With HSE06 on r2SCAN geometries, we obtain for Cr_Ga at an a-type edge threading dislocation in gallium(III) nitride in No. 186 (Burgers vector 1/3⟨11-20⟩, line along [0001], glide plane (1-100), core structure: 8 ring, one defect per 10.4 Å of line) (remark: the same calculation in r2SCAN missed its lab check in Si; the clean core has a lower form, which was corrected for) a segregation energy from the bulk (charge state +1) to the dislocation core (charge state 0), Fermi level at mid-gap, sign chosen so that positive means attraction of 0.93 eV, a binding energy to the dislocation in charge state +1 (positive = attractive) of 0.87 eV and a binding energy to the dislocation in charge state 0 (positive = attractive) of 1.33 eV. Calculations on the Al_Y–Al_Y center in bixbyite yttria (lowest-energy configuration for each charge state) with DD-r2SCAN (remark: not checked against measurements) yield a minimum principal component of the elastic dipole tensor for q = 0 (positive = expansive) of -32.9 eV, a P_2 (q = 0), elastic dipole tensor eigenvalue with P_1 ≤ P_2 ≤ P_3 (positive for expansion) of -26.9 eV and a maximum eigenvalue of the elastic dipole tensor P_ij for q = 0 (positive = expansive) of -16.2 eV.